Calculated properties

| Formula | Space group | Theory | Result |
|---|---|---|---|
| rhombohedral BiRh3Mg3 | #166 | r²SCAN | calculated electronic band gap Eg with SOC included 0.00 eV |
| tetragonal Ni15NbSi4 | #123 | r²SCAN | ωp 1.91 eV; Fermi velocity vF (rms) 2.88 ×10⁵ m/s; bulk resistivity × electron mean free path 39.7 ×10⁻¹⁶ Ω m²; lowest Drude plasma frequency 1.14 eV; largest intraband plasma frequency 2.20 eV; resistivity scaling figure of merit ρλ for the best axis 29.6 ×10⁻¹⁶ Ω m² |